First-principles data

gaseous AcOnBu, name: butyl acetate | G0W0@ωB97X-D3(BJ)//ωB97X-D3(BJ) (remark: not checked against measurements) | ionization energy of occupied level 18, counted from the highest, degenerate levels grouped 21.3 eV | ionization energy of occupied level 19, counted from the highest, degenerate levels grouped 23.5 eV | ionization energy of occupied level 20, counted from the highest, degenerate levels grouped 24.5 eV | ionization energy of occupied level 21, counted from the highest, degenerate levels grouped 25.7 eV | ionization energy of occupied level 22, counted from the highest, degenerate levels grouped 31.2 eV | ionization energy of occupied level 23, counted from the highest, degenerate levels grouped 33.7 eV